DFT results

gallium(II) sulfide (GaS), free-standing 2D crystal, in-plane strain: +1.2%, biaxial by DFT (PBE) -> calculated minimum direct energy gap 2.058 eV
Cd3F2Br4 (space group I4/mmm), external pressure of 4.5 GPa by DFT (PBE) -> calculated minimum direct energy gap 2.022 eV